Simulation summary

| crystal | symmetry | method | DOS within ~0.2 eV of E$_F$ [states/eV per atom] | DOS spin polarization near E$_F$ [%] | largest local spin magnetic moment μ$_{spin}$ [μ_B] |
|---|---|---|---|---|---|
| FeNb$_5$ | Cmmm, No. 65 | PBEsol | 0.839 | 3.63 | 0.559 |